Calculated properties

1. B₂Zr [P6/mmm], Bi impurity, rich limits set by the pure elements or spontaneous vacancies, ignoring other compounds: RPBE on r²SCAN geometries (remark: the same calculation in r2SCAN missed its lab check; may not be converged with the cell's size; this route is in doubt) equilibrium activation energy Q for diffusion via Zr vacancies in the Zr-rich limit, measured from its lowest-energy site 9.77 eV, B-rich equilibrium activation enthalpy of diffusion via V_Zr, with its most stable site as the zero of energy 6.78 eV